At the HSE level, monoclinic Pd₃Na₂Rb₄H₆ in C2/m shows a calculated lowest direct bandgap of 1.13 eV.
At the HSE level, Pd3S4Cl2 in P-1 shows a calculated lowest direct bandgap of 1.58 eV.